Task: estimate the PBEsol result for Cu3O2Se in P-6m2.
Answer: ΔEf -0.17 eV atom⁻¹

Q: What does PBE give for Cr6W6B in Fd-3m?
A: The ΔEf is 0.03 eV atom⁻¹.